Computed values

## ZnO, pair made of a fluorine-for-oxygen substitution and a nitrogen-for-oxygen substitution (FO–NO), charge +1, spin 1/2, about Cs symmetry, nucleus: Zn with 3 O at 1.95 to 1.97 Å and 1 N at 2.03 Å, 2.03 Å from the atom with the most spin, mean of 2 alike
PBEsol on HSE06 geometries results
remark: the isotropic part lacks core polarization
⁶⁷Zn Fermi contact parameter a: -0.93 MHz
b(⁶⁷Zn) (hyperfine convention A∥ = a + 2b): 7.32 MHz

## ZnGaInO4 [P2/m], zinc on the gallium site (ZnGa), Ga and Zn ordered in rows, charge +1, spin 1, about Cs symmetry, nucleus: Zn with 5 O at 1.93 to 2.18 Å, part of the defect, 2.07 Å from the atom with the most spin
r²SCAN on HSE06 geometries results
remark: a mean over unlike nuclei or directions; the isotropic part lacks core polarization
⁶⁷Zn Fermi contact parameter a: -29.4 MHz
b(⁶⁷Zn) (hyperfine convention A∥ = a + 2b): 3.21 MHz